DFT results

amorphous oxide with a metal composition of In:Ga:Zn = 2:3:1, In atom (neighbours O at 2.09, 2.10, 2.11 and 2.25 Å; nearest metal Ga at 3.24 Å; 2.02 Å from the defect) with the most spin in its sphere at an O vacancy with one H 3.0 Å away (charge 0; as H on metal; the missing O was bonded to 2 In, 1 Ga and 1 Zn; the metals nearest to the vacant site are In at 1.9 Å, In at 2.0 Å, In at 2.6 Å, In at 2.9 Å and In at 3.4 Å); LAK on r²SCAN geometries (remark: not checked against measurements; a learned potential made the glass; the structure isn't a minimum in HSE06; the isotropic part lacks core polarization; this form is never the stable one in HSE06); isotropic ¹¹⁵In HFCC: 1872 MHz; ¹¹⁵In hyperfine coupling tensor principal component (smallest in magnitude): 1818 MHz; middle eigenvalue of the In-115 hyperfine matrix (ordered by magnitude): 1821 MHz; largest-magnitude principal value of the ¹¹⁵In hyperfine tensor: 1975 MHz
amorphous In-Zn oxide (In:Zn = 5:1), In atom (neighbours O at 2.03, 2.08, 2.10, 2.13 and 2.23 Å; nearest metal In at 3.26 Å; 2.76 Å from the defect) at interstitial H (charge 0; as H on metal; nearest metals Zn at 1.8 Å, In at 2.2 Å, In at 2.8 Å, In at 3.0 Å and Zn at 3.1 Å); r2SCAN meta-GGA (remark: a learned potential made the glass; the structure isn't a minimum in HSE06; this method's Ga and In couplings were 30 to 70% too small in two measured radicals; the isotropic part lacks core polarization; this form is never the stable one in HSE06); isotropic ¹¹⁵In HFCC: -44.0 MHz; ¹¹⁵In hyperfine coupling tensor principal component (smallest in magnitude): -43.3 MHz; middle eigenvalue of the In-115 hyperfine matrix (ordered by magnitude): -44.1 MHz; largest-magnitude principal value of the ¹¹⁵In hyperfine tensor: -44.6 MHz
melt-quenched amorphous InGaZnO4 (quench rate 3 K/ps), In atom (neighbours O at 2.05, 2.07, 2.18, 2.29 and 2.31 Å; nearest metal Ga at 3.11 Å; 2.08 Å from the defect) at an O vacancy holding one H (charge 0; as H on metal; the missing O was bonded to 1 In, 1 Ga and 2 Zn; nearest metals Ga at 2.0 Å, In at 2.1 Å, Zn at 2.1 Å, Ga at 2.9 Å and Zn at 3.3 Å); r2SCAN meta-GGA (remark: not checked against measurements; a learned potential made the glass; this method's Ga and In couplings were 30 to 70% too small in two measured radicals; the isotropic part lacks core polarization; this form is never the stable one in HSE06); isotropic ¹¹⁵In HFCC: 682 MHz; ¹¹⁵In hyperfine coupling tensor principal component (smallest in magnitude): 638 MHz; middle eigenvalue of the In-115 hyperfine matrix (ordered by magnitude): 646 MHz; largest-magnitude principal value of the ¹¹⁵In hyperfine tensor: 763 MHz
amorphous oxide with a metal composition of In:Ga:Zn = 1:3:6, In atom (neighbours O at 2.10, 2.11, 2.13, 2.21 and 2.29 Å; nearest metal Zn at 3.19 Å; 4.59 Å from the defect) at an O vacancy holding one H (charge 0; as H on metal; the missing O was bonded to 1 Ga and 3 Zn; nearest metals Zn at 1.5 Å, Zn at 1.9 Å, Zn at 2.3 Å, Ga at 2.5 Å and In at 3.6 Å); HSE06 on r²SCAN geometries (remark: not checked against measurements; a learned potential made the glass; it may ionize in a larger cell; this method's Ga and In couplings were 30 to 70% too small in two measured radicals; the isotropic part lacks core polarization; this form is never the stable one in HSE06); isotropic ¹¹⁵In HFCC: 167 MHz; ¹¹⁵In hyperfine coupling tensor principal component (smallest in magnitude): 162 MHz; middle eigenvalue of the In-115 hyperfine matrix (ordered by magnitude): 162 MHz; largest-magnitude principal value of the ¹¹⁵In hyperfine tensor: 177 MHz
amorphous In-Ga oxide (In:Ga = 1:1), In atom (neighbours O at 2.10, 2.13, 2.14, 2.15 and 2.25 Å; nearest metal In at 3.17 Å; 7.23 Å from the defect) at an O vacancy holding one H (charge 0; as H on metal; the missing O was bonded to 2 In and 1 Ga; nearest metals Ga at 2.0 Å, In at 2.0 Å, In at 2.1 Å, In at 3.7 Å and Ga at 3.7 Å); r2SCAN meta-GGA (remark: not checked against measurements; a learned potential made the glass; it may ionize in a larger cell; this method's Ga and In couplings were 30 to 70% too small in two measured radicals; the isotropic part lacks core polarization; this form is never the stable one in HSE06); isotropic ¹¹⁵In HFCC: 122 MHz; ¹¹⁵In hyperfine coupling tensor principal component (smallest in magnitude): 121 MHz; middle eigenvalue of the In-115 hyperfine matrix (ordered by magnitude): 121 MHz; largest-magnitude principal value of the ¹¹⁵In hyperfine tensor: 122 MHz
amorphous oxide with a metal composition of In:Ga:Zn = 2:1:2, In atom (neighbours O at 2.07, 2.11, 2.12, 2.16 and 2.18 Å; nearest metal Zn at 3.00 Å; 5.28 Å from the defect) at an O vacancy holding one H (charge 0; as H on metal; the missing O was bonded to 2 Ga and 1 Zn; nearest metals Ga at 1.7 Å, Zn at 1.9 Å, Ga at 2.3 Å, Zn at 3.0 Å and In at 3.4 Å); HSE06 on r²SCAN geometries (remark: not checked against measurements; a learned potential made the glass; it may ionize in a larger cell; this method's Ga and In couplings were 30 to 70% too small in two measured radicals; the isotropic part lacks core polarization; this form is never the stable one in HSE06); isotropic ¹¹⁵In HFCC: 201 MHz; ¹¹⁵In hyperfine coupling tensor principal component (smallest in magnitude): 196 MHz; middle eigenvalue of the In-115 hyperfine matrix (ordered by magnitude): 197 MHz; largest-magnitude principal value of the ¹¹⁵In hyperfine tensor: 209 MHz
amorphous oxide with a metal composition of In:Ga:Zn = 3:1:1, In atom (neighbours O at 2.08, 2.08, 2.10, 2.18 and 2.34 Å; nearest metal Zn at 3.13 Å; 4.15 Å from the defect) at an O vacancy holding one H (charge 0; as H on metal; the missing O was bonded to 2 In and 2 Zn; nearest metals Zn at 1.8 Å, In at 2.1 Å, Zn at 2.5 Å, In at 2.5 Å and Zn at 3.7 Å); LAK on r²SCAN geometries (remark: not checked against measurements; a learned potential made the glass; it may ionize in a larger cell; the isotropic part lacks core polarization; this form is never the stable one in HSE06); isotropic ¹¹⁵In HFCC: 110 MHz; ¹¹⁵In hyperfine coupling tensor principal component (smallest in magnitude): 108 MHz; middle eigenvalue of the In-115 hyperfine matrix (ordered by magnitude): 108 MHz; largest-magnitude principal value of the ¹¹⁵In hyperfine tensor: 113 MHz
amorphous oxide with a metal composition of In:Ga:Zn = 1:4:1, In atom (neighbours O at 2.11, 2.20, 2.22, 2.25, 2.28 and 2.29 Å; nearest metal Ga at 3.28 Å; 6.25 Å from the defect) at an O vacancy with one H 4.3 Å away (charge 0; as H on metal; the missing O was bonded to 3 Ga; the metals nearest to the vacant site are Ga at 1.7 Å, Zn at 2.0 Å, In at 2.1 Å, Ga at 3.1 Å and Zn at 3.4 Å); HSE06 on r²SCAN geometries (remark: not checked against measurements; a learned potential made the glass; this method's Ga and In couplings were 30 to 70% too small in two measured radicals; the isotropic part lacks core polarization; this form is never the stable one in HSE06); isotropic ¹¹⁵In HFCC: 17.6 MHz; ¹¹⁵In hyperfine coupling tensor principal component (smallest in magnitude): 17.3 MHz; middle eigenvalue of the In-115 hyperfine matrix (ordered by magnitude): 17.6 MHz; largest-magnitude principal value of the ¹¹⁵In hyperfine tensor: 17.9 MHz
amorphous In-Ga-Zn oxide (In:Ga:Zn = 1:3:2), In atom (neighbours O at 2.05, 2.11, 2.13 and 2.22 Å; nearest metal Ga at 3.11 Å; 2.06 Å from the defect) at an O vacancy with one H 2.4 Å away (charge 0; as H on metal; the missing O was bonded to 2 In, 1 Ga and 1 Zn; the metals nearest to the vacant site are In at 2.0 Å, In at 2.1 Å, Ga at 2.2 Å, Zn at 2.5 Å and Zn at 3.6 Å); HSE06 on r²SCAN geometries (remark: not checked against measurements; a learned potential made the glass; this method's Ga and In couplings were 30 to 70% too small in two measured radicals; the isotropic part lacks core polarization; this form is never the stable one in HSE06); isotropic ¹¹⁵In HFCC: 762 MHz; ¹¹⁵In hyperfine coupling tensor principal component (smallest in magnitude): 734 MHz; middle eigenvalue of the In-115 hyperfine matrix (ordered by magnitude): 736 MHz; largest-magnitude principal value of the ¹¹⁵In hyperfine tensor: 817 MHz
amorphous oxide with a metal composition of In:Ga:Zn = 1:1:2, In atom (neighbours O at 2.14, 2.17, 2.18 and 2.18 Å; H at 2.38 Å; nearest metal Zn at 2.75 Å; 2.02 Å from the defect) with the most spin in its sphere at an O vacancy holding one H (charge 0; as H on metal; the missing O was bonded to 3 In and 1 Zn; nearest metals Zn at 1.9 Å, In at 2.0 Å, In at 2.3 Å, In at 2.6 Å and Zn at 3.7 Å); HSE06 on r²SCAN geometries (remark: not checked against measurements; a learned potential made the glass; it may ionize in a larger cell; this method's Ga and In couplings were 30 to 70% too small in two measured radicals; the isotropic part lacks core polarization; this form is never the stable one in HSE06); isotropic ¹¹⁵In HFCC: 5420 MHz; ¹¹⁵In hyperfine coupling tensor principal component (smallest in magnitude): 5353 MHz; middle eigenvalue of the In-115 hyperfine matrix (ordered by magnitude): 5357 MHz; largest-magnitude principal value of the ¹¹⁵In hyperfine tensor: 5551 MHz
amorphous oxide with a metal composition of In:Ga:Zn = 5:1:6, In atom (neighbours O at 2.08, 2.10, 2.18 and 2.35 Å; H at 1.78 Å; nearest metal Zn at 3.07 Å; 1.78 Å from the defect) at an O vacancy with one H 2.7 Å away (charge 0; as H on metal; the missing O was bonded to 2 In and 2 Zn; the metals nearest to the vacant site are In at 2.0 Å, Zn at 2.0 Å, In at 2.2 Å, Zn at 2.7 Å and Ga at 3.6 Å); r2SCAN meta-GGA (remark: not checked against measurements; a learned potential made the glass; this method's Ga and In couplings were 30 to 70% too small in two measured radicals; the isotropic part lacks core polarization; this form is never the stable one in HSE06); isotropic ¹¹⁵In HFCC: -115 MHz; ¹¹⁵In hyperfine coupling tensor principal component (smallest in magnitude): -97.0 MHz; middle eigenvalue of the In-115 hyperfine matrix (ordered by magnitude): -121 MHz; largest-magnitude principal value of the ¹¹⁵In hyperfine tensor: -127 MHz
amorphous oxide with a metal composition of In:Ga:Zn = 4:1:1, In atom (neighbours O at 2.07, 2.08, 2.15 and 2.18 Å; nearest metal In at 3.16 Å; 1.89 Å from the defect) with the most spin in its sphere at an O vacancy with one H 4.0 Å away (charge 0; as H on metal; the missing O was bonded to 3 In and 1 Ga; the metals nearest to the vacant site are In at 1.8 Å, In at 1.9 Å, In at 2.5 Å, In at 3.3 Å and In at 3.4 Å); LAK on r²SCAN geometries (remark: not checked against measurements; a learned potential made the glass; it may ionize in a larger cell; the isotropic part lacks core polarization; this form is never the stable one in HSE06); isotropic ¹¹⁵In HFCC: 1760 MHz; ¹¹⁵In hyperfine coupling tensor principal component (smallest in magnitude): 1697 MHz; middle eigenvalue of the In-115 hyperfine matrix (ordered by magnitude): 1702 MHz; largest-magnitude principal value of the ¹¹⁵In hyperfine tensor: 1881 MHz